We ran r2SCAN+rVV10 on rhombohedral TlAcI (R-3m) (at 300 kelvin) and found that its phonon frequency below which 50% of the heat is carried for a grain size of 100 nm is 33 cm⁻¹ and its phonon frequency below which 90% of the heat is carried for a grain size of 100 nm is 93 cm⁻¹.